C1 Ta1 Ti1 (space group R3m), neutral C vacancy defect (site 1 of 2), 24-atom cell
functional: HSEsol
electronic density of states near the Fermi level (within about 0.4 eV): 0.428 states/eV per atom

WTiMo2S8 (space group P3m1), neutral S vacancy (site 2 of 8), 36-atom cell
functional: rVV10
electronic density of states near the Fermi level (within about 0.4 eV): 0.218 states/eV per atom

Fe2 Mg1 (space group Fd3̄m), neutral Fe vacancy defect, 24-atom cell
functional: GAM
electronic density of states near the Fermi level (within about 0.4 eV): 0.957 states/eV per atom
spin polarization around the Fermi energy: -61.93 %
highest spin moment of any atom: 2.816 μ_B

TaNb2MoGe8 (space group Pm), Ga substituting for Ge (site 1 of 8), 1 in 16
functional: HSE06 hybrid DFT
electronic density of states near the Fermi level (within about 0.4 eV): 0.395 states/eV per atom

In6GaTe4Se3 (space group Cm), Cl substituting for Se (site 3 of 3), 1 in 9
functional: HSE06 hybrid DFT
electronic density of states near the Fermi level (within about 0.4 eV): 0.304 states/eV per atom

Au4 Ga3 La2 Sb1 (space group P4̄m2), neutral La vacancy defect, 30-atom cell
functional: HSE06 hybrid DFT
electronic density of states near the Fermi level (within about 0.4 eV): 0.418 states/eV per atom

CmPd3 (space group Pm-3m)
functional: AM05
remark: doubtful
electronic density of states near the Fermi level (within about 0.4 eV): 0.732 states/eV per atom

Ba2Ag3GaAl4 (space group P-4m2), Mg substituting for Ag (4-fold site), 8.33% Mg
functional: r2SCAN+SOC
electronic density of states near the Fermi level (within about 0.4 eV): 0.521 states/eV per atom